Calculated properties

| formula | space group | case | functional | remark | result |
|---|---|---|---|---|---|
| polar Pca2₁ phase of HfO$_2$ with 3.12 cat.% Sr and compensating vacancies on 1.56% of O sites | - | (001) epitaxial film, +2% biaxial strain, alloy modeled by one Hf$_{31}$SrO$_{63}$ SQS, polarization reversal of 32 formula units along the lowest path found without constraints | DFT (PBEsol) | not checked against measurements; the path passes a structure below both polar states; its saddle is one of uniform reversal | ferroelectric switching barrier 16.9 meV per formula unit |
| 4H-carborundum | - | nickel at an interstitial site (Ni$_{i}$), 4H, Q = +1, 1 unpaired e⁻, carrier–phonon scattering omitted, trace/3 of the tensor | r2SCAN + T-matrix and Boltzmann transport | this method missed its lab check on dopants that give free carriers; the defect's scattering is probably a little low; leaves out scattering by the defect's spin or reorientation; rough, as its electronic state depends on the k-points | lattice thermal conductivity κ$_L$ (300 K, 1e17 defects/cm³) 426 W m-1 K-1; phononic thermal conductivity at room temperature with 1 × 10¹⁸ defects per cubic centimeter 408 W m-1 K-1; κ$_{lat}$(300 K) at a defect concentration of 1×10¹⁹ cm⁻³ 318 W m-1 K-1; lattice heat conductivity for 1 × 10²⁰ defects per cubic centimetre at room temperature 159 W m-1 K-1 |
| C | Fd-3m | Al on C's site next to B on C's site, charge -1, C3v symmetry | PBEsol at r2SCAN's lattice | - | interatomic distance d_B–C from the defect B, averaged over 3 adjacent C atoms 1.532 Å |
| ligand redistribution PtF$_6$(g) + GeH$_4$(g) → PtHF$_5$(g) + GeH$_3$F(g) | - | - | PW6B95-D3(BJ)//ωB97X-D3(BJ) | not checked against measurements; a species has a lower, rearranged form; strong spin-orbit coupling is left out | ΔH$_{rxn}$ at 298 K -156.0 kJ mol⁻¹ |
| gaseous OBr2 | - | name: oxygen dibromide | binary-encounter-Bethe (BEB) theory on G0W0 levels//ωB97X-D3(BJ) | not checked against measurements | electron energy E$_{max}$ at peak ionization cross section 70 eV |
| H$_3$O⁺ attack on Si(SiH$_3$)$_2$F-SiH$_3$ (a molecular model of silicon) in water with hydrolysis of the Si–Si bond | - | 3 additional explicit water molecules, 1 M etchant, associative mechanism | LC-ωPBE-D3(BJ)/SMD//B3LYP-D4 | this method missed its lab check; the change with temperature is unreliable; probably too high, as the hydronium must stay beside the bond | log10 of the pseudo-first-order Eyring rate constant per bond in s⁻¹ at 80 °C and 1 mol/L etchant -15.1; log10 of the pseudo-first-order Eyring rate constant per bond in s⁻¹ at 160 °C and 1 mol/L etchant -12.0 |
| strontium difluoride (SrF$_2$) | Fm$\bar{3}$m | cleavage fracture on (111) planes, CaF2-type, interlayer spacing 1.67 Å at the cut, F termination on both faces | PBEsol on rescaled r2SCAN geometries | not checked against measurements | relaxed W$_{sep}$ (1×1 cell, total for the two surfaces) 0.766 J m⁻²; unrelaxed work of separation (both surfaces combined) 0.772 J m⁻²; critical stress σ$_c$ for rigid cleavage, estimated at the r²SCAN peak-stress opening 7.07 GPa |
| AlGaSb$_2$ | P$\bar{4}$m2 | nitrogen-for-antimony substitution (N$_{Sb}$), chemically ordered alloy | HSE06 hybrid DFT | a charge may not be stable; a further charge may be stable | max. stable charge state q 0.00 e; lowest stable charge state -2 e |
| nickel monosilicide (NiSi) | Pnma | unsupported (100) film with a thickness of 1.28 nm, made, 20 atomic layers, Si termination top and bottom, bulk-truncated d$_{12}$(Si–Ni) = 0.87 Å, ordered H adatoms (5.4 nm⁻²) on the top face only, 300 K, I ∥ [001] | PBEsol on rescaled r2SCAN geometries | not checked against measurements | ballistic conductance per unit width 4.60 G₀/nm; area-specific ballistic conductance G$_{bal}$/A 0.279 ×10¹⁵ S/m²; conductance per unit cross section relative to bulk in the ballistic limit 0.546; σ/σ$_{bulk}$ in the constant relaxation time approximation with τ = τ$_{bulk}$ 0.333; fraction of the adsorbate-free film's ballistic conductance along the same lattice direction 0.722 |
| baddeleyite-type hafnium(IV) oxide | - | tantalum–yttrium defect pair (Ta$_{Hf}$–Y$_{Hf}$), charge +1, spin 1/2, about C1 symmetry, nucleus: Ta with 7 O at 1.90 to 2.20 Å, part of the defect, 3.71 Å from the atom with the most spin | DD-PBE0 on HSE06 geometries | transition-metal guests' couplings missed their lab check; the PAW potential made test molecules' isotropic parts too large; the isotropic part lacks core polarization | isotropic hyperfine coupling constant of ¹⁸¹Ta -2.21 MHz |
| α-aluminum(III) oxide | R$\bar{3}$c | carbon–yttrium defect pair (C$_{O}$–Y$_{Al}$), charge -1, spin 1/2, about C1 symmetry, nucleus: Al with 5 O at 1.88 to 2.09 Å and 1 C at 1.96 Å, 1.96 Å from the atom with the most spin | HSE06 hybrid DFT | the isotropic part lacks core polarization | isotropic hyperfine parameter a for ²⁷Al -21.5 MHz; axial part b of the aluminum-27 hyperfine interaction (A∥ = A$_{iso}$ + 2b) 2.28 MHz |
| the reaction Si2H6* → 2 SiH3* on Co/Si-terminated CoSi(100) precovered with 13.7 Si per nm² | - | 1.17 nm² cell | harmonic transition-state theory on r2SCAN+rVV10//rev-vdW-DF2 | the same calculation in rev-vdW-DF2 missed its lab check on clean surfaces' barriers; the slab's lower magnetic state isn't used | log10 of the forward rate constant in s⁻¹ at 200 °C 1.7; log10 of the forward rate constant in s⁻¹ at 300 °C 3.4; log10 of the forward rate constant in s⁻¹ at 400 °C 4.6; base-10 logarithm of the per-site reverse rate constant in s⁻¹ at 300 °C and unit coverages -7.8; log10 of the reactive sticking coefficient at 300 °C -8.5 |
| α-cristobalite SiO$_2$(101) at a hydroxyl coverage of 4.9 nm⁻² (one OH per silanol Si) | - | reaction O-WF5* + H2Se → O-WF4(SeH)* + HF (co-reactant's ligand exchange; following O-H* + WF6 → O-WF5* + HF; the grafted W is bonded to one O of the surface), calculated in a cell of 1.63 square nanometers | RPBE//r2SCAN+rVV10 | not checked against measurements | adsorption energy E$_{ads}$ of the reactant (negative = exothermic) 0.04 eV; reaction energy from separated reactants to separated products 0.78 eV; reaction energy at the best site found, after byproduct desorption and relative to the separated reactants 0.57 eV; net energy change for adsorption plus surface reaction, starting from separated reactants and excluding product desorption 0.68 eV; desorption energy of the gaseous byproduct 0.10 eV |
| wurtzite gallium mononitride | - | vacancy–fluorine defect pair (V$_{Ga}$–F$_{i}$), spin-polarized, total moment 0 μB at charge state -2 and 1 μB at charge state -3 | HSE06 hybrid DFT | a lower electronic state was found; one charge is never the lowest (negative U); one vibration describes it poorly; from an extrapolated curve; such values missed their lab check | mean number of phonons emitted (Huang–Rhys factor) on relaxing in charge state -3 from the charge -2 geometry 120 |
| CHF$_3$ on a Ge(100)-(2×1) slab whose dimers each hold one OH and one H, with all OH on the same side of the row | - | non-dissociative adsorption, θ = 0.78 nm⁻² | r2SCAN+rVV10 | - | adsorbate net charge from Bader analysis -0.03 e; vacuum level shift ΔE$_{vac}$ due to adsorption 0.01 eV |
| Mg diffusion along the Σ13 (320)[001] symmetric tilt grain boundary in fcc Cu | - | - | r2SCAN meta-GGA | this method missed its lab check | energy difference between substitutional Mg and the most stable state of Mg there 0.00 eV; excess energy of the Mg_Cu–V_Cu defect complex over the most favorable Mg state there 0.19 eV; relative stability of the Mg interstitial/interstitialcy (energy above the lowest-energy Mg state there) 0.18 eV |
| wurtzite aluminium nitride | - | tungsten-for-aluminum substitution (W$_{Al}$), spin-polarized, total moment 1 μB at charge state +2 and 2 μB at charge state +1 | HISS | from an extrapolated curve; such barriers missed their lab check, and real ones can be far lower | classical thermal barrier for hole capture from the 1D configuration-coordinate model, starting charge state +1 0.91 eV |
| monoclinic gallium sesquioxide | - | iron–zinc defect pair (Fe$_{Ga}$–Zn$_{Ga}$), charge -1, spin 5/2, on the Ga site with 4 O at a mean 1.84 Å and the Ga site with 6 O at a mean 2.00 Å, about C1 symmetry, nucleus: Fe with 6 O at 1.88 to 2.17 Å, part of the defect and with the most spin | PBEsol on HSE06 geometries | transition-metal guests' couplings missed their lab check; the orbital term is left out, and may be large | A$_{iso}$(⁵⁷Fe) -15.5 MHz; anisotropic ⁵⁷Fe hyperfine coupling constant b (A∥ = a + 2b) 0.15 MHz |
| InGaZnO4 | P2/m | Ga on Zn's site next to Zn on Ga's site, with its cations ordered, net spin 1 μB at charge +1 and 0 μB at charge 0, in a metastable form at charge +1 | HSE06 + one-dimensional multiphonon theory | other routes probably dominate; such values missed their lab check badly, and real capture can be far faster | direct MPE electron capture cross section at room temperature (initial charge +1) 4.4e-23 cm²; direct MPE electron capture cross section at 450 K (initial charge +1) 1.1e-21 cm²; electron trapping coefficient at room temperature via direct multiphonon emission, trap charge state +1 prior to capture 1e-15 cm³/s; apparent activation energy for thermally activated electron capture, from σ$_n$(T) near 300 K, capture at charge +1 0.20 eV |
| bulk CdTe (F-43m) in which 6.25% of the cadmium sites are occupied by aluminum (impurity density 9.0×10²⁰ cm⁻³) | - | non-SOC calculation, ordered array of charge-neutral dopants, undoped r2SCAN+rVV10 cell parameters | HSE06 on r2SCAN geometries | not checked against measurements; the sampled k-points may miss some valleys | Fermi level position above the CBM 1.180 eV |
| perovskite cell of 8 KTaO$_3$ units with 2 of its potassium atoms replaced by sodium | - | one SQS supercell relaxed to zero stress, P4/mmm symmetry, a$_{pc}$ ≤ b$_{pc}$ ≤ c$_{pc}$, monodomain, fixed-strain response at T = 0 K | DFT-LDA | the same calculation in r2SCAN+rVV10 missed its lab check; the soft mode is very sensitive to the pseudopotentials | relative permittivity ε$_r$ in the c direction from the D–E chord between ±1 MV/cm 159; field-induced polarization at 1 MV/cm along the c axis 14.00 μC/cm²; stored energy density at 1 MV/cm along the c axis 5.10 J/cm³ |
| Ir(111)-(2×2) with 0.25 ML of O in fcc sites | - | surface Ir atom (bonded to O and 9 Ir, and to Ru of the adsorbate; 1.2 Å below the adsorbate-free surface's top heavy atom) beside the adsorbed product of the step Ru(EtCp)2 → Ru(EtCp)* + EtCp*, 0.98 nm⁻² coverage | RPBE ΔSCF on r2SCAN+rVV10 geometries | its lab check passed, but had no case like this; the product may have lower forms | Ir 4f7/2 BE (vs. E$_F$, one-point calibration to experiment) 60.95 eV; binding energy offset of the iridium 4f7/2 photoemission peak from the substrate's own peak 0.14 eV |
| polar orthorhombic (Pca21) Hf0.5Zr0.5O2 with Lu on 6.25% of the cation sites and compensating vacancies on 1.56% of the O sites | - | (001) film at -2% biaxial strain, one quasi-random Hf15Zr15Lu2O63 cell, lowest unconstrained path found for polarization reversal in 32 formula units | HSE06 on r2SCAN+rVV10 geometries | not checked against measurements; the path passes a structure below both polar states | ferroelectric switching barrier 30.9 meV per formula unit |
| TiN(001)/a-SiO$_2$/TiN(001) stack with 1.7 extra O atoms per nm² | - | O vacancy (3.9 Å into the amorphous SiO2 from the electrode's outer plane; nearest its centre are Si at 1.4 Å, Si at 1.5 Å and O at 2.2 Å) in a stack | PBEsol on r2SCAN geometries | atoms' shifts narrowly missed their lab check; one small model of the interface | defect-induced initial-state ΔE$_B$(O 1s) for one atom at a distance of 2.7 Å from the defect center 0.04 eV; defect-induced initial-state ΔE$_B$(O 1s) for one atom at a distance of 2.8 Å from the defect center 0.12 eV; defect-induced initial-state ΔE$_B$(Si 2p) for one atom at a distance of 3.0 Å from the defect center -0.06 eV; defect-induced initial-state ΔE$_B$(O 1s) for one atom at a distance of 3.0 Å from the defect center -0.05 eV; defect-induced initial-state ΔE$_B$(O 1s) for one atom at a distance of 3.2 Å from the defect center 0.00 eV; defect-induced initial-state ΔE$_B$(Si 2p) for one atom at a distance of 3.3 Å from the defect center 0.01 eV |